When a (100) slab of ordered Si$_{0.5}$Ge$_{0.25}$Sn$_{0.25}$ (#40) (10.0 Å slab, dangling bonds saturated with H) is calculated with DFT (r2SCAN), the calculated VBM–CBM gap is 1.01 eV.
We ran hybrid DFT (HSE06) on Cd$_{2}$HgSe$_{2}$Te (#8) and found that its calculated VBM–CBM gap is 0.76 eV.